Within r²SCAN, a Zn atom (bonded to 5 O; 3.86 Å from the defect) at interstitial H (charge -1; as a hydroxyl; nearest metals Zn at 2.2 Å, In at 2.5 Å, Zn at 2.5 Å, Zn at 2.6 Å and Zn at 2.7 Å) in In-Zn-O in the amorphous phase (In:Zn at. ratio 1:2) (remark: such values missed their lab check; a learned potential made the glass; it may ionize in a larger cell; metals trap two of the electrons, and in HSE06 such forms are almost never as stable as charge +1; includes a lasting rearrangement of the glass) is found to have a ⁶⁷Zn C_Q of 7.7 MHz and an EFG asymmetry parameter η of 0.64.
Within r²SCAN, a Zn atom (bonded to 3 O; to 4 O without the defect; 1.96 Å from the defect) at an O vacancy with one H 2.4 Å away (charge -1; as H on metal; the missing O was bonded to 1 Ga and 3 Zn; the metals nearest to the vacant site are Zn at 1.6 Å, Ga at 1.8 Å, Zn at 2.0 Å, Zn at 2.5 Å and Zn at 3.5 Å) in amorphous Ga-Zn oxide (Ga:Zn = 1:2) (remark: such values missed their lab check; a learned potential made the glass; metals trap two of the electrons, and in HSE06 such forms are almost never as stable as charge +1) is found to have a ⁶⁷Zn C_Q of 17.7 MHz and an EFG asymmetry parameter η of 0.54.
A Zn atom (bonded to 5 O; to 4 O without the defect; 3.94 Å from the defect) at interstitial H (charge -1; as a hydroxyl; nearest metals Zn at 2.3 Å, Zn at 2.3 Å, Zn at 2.6 Å, In at 2.6 Å and In at 2.6 Å) in amorphous In-Zn oxide (In:Zn = 1:5) was studied in LAK on r²SCAN geometries (remark: such values missed their lab check; a learned potential made the glass; metals trap two of the electrons, and in HSE06 such forms are almost never as stable as charge +1), where its ⁶⁷Zn C_Q equals 25.1 MHz.
A Zn atom (bonded to 4 O; 2.40 Å from the defect) at interstitial H (charge +1; as a hydroxyl; nearest metals Zn at 2.4 Å, Zn at 2.5 Å, Zn at 2.5 Å, Zn at 2.6 Å and Zn at 2.8 Å) in Ga-Zn-O in the amorphous phase (Ga:Zn at. ratio 1:5) was studied in HSE06 on r²SCAN geometries (remark: such values missed their lab check; a learned potential made the glass; includes a lasting rearrangement of the glass), where its ⁶⁷Zn C_Q equals 28.9 MHz.